Simulation summary

An O atom (bonded to 1 Ga and 2 Zn; 3.57 Å from the defect) at an O vacancy (charge +2; the missing O was bonded to 3 Ga; nearest metals Ga at 1.8 Å, Ga at 1.8 Å, Ga at 2.3 Å, Zn at 3.3 Å and Zn at 3.4 Å) in amorphous gallium-zinc oxide (1:1 Ga:Zn) was studied in r2SCAN (remark: such values missed their lab check; a learned potential made the glass; includes a lasting rearrangement of the glass), where its quadrupole coupling C_Q of ¹⁷O equals 4.25 MHz and its field-gradient asymmetry η equals 0.76.

An O atom (bonded to 3 In and 1 Ga; 3.32 Å from the defect) at an O vacancy holding two H (charge +2; as one H on metal and a hydroxyl; the missing O was bonded to 2 In and 2 Ga; nearest metals Ga at 2.0 Å, In at 2.3 Å, Ga at 2.3 Å, In at 3.0 Å and In at 3.3 Å) in amorphous indium-gallium oxide (1:1 In:Ga) was studied in LAK on r2SCAN geometries (remark: such values missed their lab check; a learned potential made the glass), where its quadrupole coupling C_Q of ¹⁷O equals 4.02 MHz.

An O atom (bonded to 3 Ga; 3.49 Å from the defect) at an O vacancy with two H 2.7 and 4.2 Å away (charge +2; as one H on metal and a hydroxyl; the missing O was bonded to 3 Ga; the metals nearest to the vacant site are Ga at 2.0 Å, Ga at 2.1 Å, Ga at 2.4 Å, Ga at 2.8 Å and Ga at 3.4 Å) in amorphous gallium-zinc oxide (5:1 Ga:Zn) was studied in HSE06 on r2SCAN geometries (remark: such values missed their lab check; a learned potential made the glass), where its quadrupole coupling C_Q of ¹⁷O equals 5.65 MHz.

Within r2SCAN, an O atom (bonded to 2 Ga and 1 Zn; 2.59 Å from the defect) at an O vacancy (charge 0; the missing O was bonded to 3 Ga and 1 Zn; nearest metals Ga at 1.4 Å, Ga at 1.8 Å, Ga at 2.4 Å, Zn at 2.5 Å and Ga at 3.7 Å) in a-InGaZnO (In:Ga:Zn = 1:4:1) (remark: such values missed their lab check; a learned potential made the glass) is found to have a quadrupole coupling C_Q of ¹⁷O of 5.95 MHz and a field-gradient asymmetry η of 0.56.